{"compound": "triclinic ordered Hf0.5Ti0.5Se1.25S0.75", "space_group": "P1, No. 1", "method": "HISS", "remark": "doubtful: it includes the strain energy of another functional's geometry", "alloy formation enthalpy from the C2/c parent compounds HfTiS4 and HfTiSe4 [meV per atom]": 3.297}
{"compound": "HfTiSe3S", "space_group": "C2", "method": "LDA", "remark": "doubtful: it includes the strain energy of another functional's geometry", "alloy formation enthalpy from the C2/c parent compounds HfTiS4 and HfTiSe4 [meV per atom]": 4.802}